Computed values

compound  case  method  remark  pKa (25 °C)
the aqueous equilibrium [Pt(C3H2O4)(H2O)2] ⇌ [Pt(C3H2O4)(OH)(H2O)]⁻ + H⁺  ligand, in any protonation state: malonate  r2SCAN-D4/SMD//B3LYP-D4 with 12 explicit outer waters  the same calculation in ωB97M-V/SMD missed its lab check; the method's mean absolute error on like measurements is 2.6 log units  5.5
the aqueous equilibrium [Au(NO3)(H2O)3]²⁺ ⇌ [Au(NO3)(OH)(H2O)2]⁺ + H⁺  ligand, in any protonation state: nitrate  DLPNO-CCSD(T)/CBS//B3LYP-D4 plus ωB97M-V/SMD solvation with no outer waters and a literature proton hydration energy  the same calculation in ωB97M-V/SMD missed its lab check; the method's mean absolute error on like measurements is 4.4 log units  -15.3
dissociation of [AsO2(H3SiO4)(OH)]⁻ into [AsO3(H3SiO4)]²⁻ and H⁺ in water  ligand, in any protonation state: silicate  ωB97M-V/C-PCM//B3LYP-D4 with no outer waters and a literature proton hydration energy  the same calculation in ωB97M-V/SMD missed its lab check  13.2